Computed values

Q: What does harmonic transition-state theory on r2SCAN+rVV10//rev-vdW-DF2 give for the reaction (CH3)3CNH2* → CH3C(CH2)(CH3)NH2* + H* on Mo(110) precovered with 2.3 (EtCp) per nm² (1.75 nm² cell) (remark: the same calculation in rev-vdW-DF2 missed its lab check on clean surfaces' barriers; any barrier to entering the layer is left out; may be too fast, as any rise to the separated fragments isn't counted)?
A: The log10 of the reactive sticking probability at 300 °C, assuming no blocking by the layer is -4.0.